DFT results

[MACE-MPA-0 (machine-learned potential)] mu-Ta7Ni6: Hill shear modulus = 80.42 GPa, aggregate Young's modulus Y (VRH) = 214.6 GPa, c11 = 335.2 GPa, c12 = 161.3 GPa, c13 = 151.8 GPa, c33 = 345.8 GPa
[DFT-PBEsol] YZnSbO in #129: Hill shear modulus = 25.62 GPa, aggregate Young's modulus Y (VRH) = 68.89 GPa, c11 = 169.1 GPa, c12 = 32.87 GPa, c13 = 42.22 GPa
[PET-MAD-S 1.6 (machine-learned potential)] TaNbSi in #69: Hill shear modulus = 108.0 GPa, aggregate Young's modulus Y (VRH) = 267.9 GPa, Hill-averaged Poisson ratio = 0.240, longitudinal sound speed in the polycrystalline material = 5.526 km s⁻¹, transverse acoustic velocity vT in polycrystalline form = 3.231 km s⁻¹, Debye characteristic temperature from elastic data = 421.9 K
[PET-OMat-S (machine-learned potential)] CaZn2AlSi in #44: Hill shear modulus = 42.91 GPa, aggregate Young's modulus Y (VRH) = 105.2 GPa, Hill-averaged Poisson ratio = 0.226, longitudinal sound speed in the polycrystalline material = 5.502 km s⁻¹, transverse acoustic velocity vT in polycrystalline form = 3.272 km s⁻¹, Debye characteristic temperature from elastic data = 406.2 K